r2SCAN+rVV10 run on SrCa3Ni [#2] finished: m(Ni) = 0.06 Bohr magnetons
r2SCAN run on ScAl [#123] finished: formation energy = -0.47 eV/atom